| compound | symmetry | system | functional | κ_lat along the highest-conductivity axis (T = 300 K, r²SCAN) [W/(m·K)] | κ_L (avg., isotopically pure, 300 K, r2SCAN-BTE) [W/(m·K)] | four-phonon contribution to the total scattering rate of heat-carrying phonons at 300 K (BTE, r2SCAN) [%] | mean free path above which phonons carry half of the heat at 300 K (Boltzmann transport, r²SCAN) [nm] | aa component of the lattice thermal conductivity tensor at 300 K (BTE with r2SCAN force constants) [W/(m·K)] | BTE-calculated b-direction phonon thermal conductivity κ_ph at 300 K in r2SCAN [W/(m·K)] |
|---|---|---|---|---|---|---|---|---|---|
| rhombohedral BaPbHf2B4O12 | R-3, No. 148 | temperature: 300 | r²SCAN | 2.08 | 1.84 | 19.2 | 3.8 | 2.08 | 2.08 |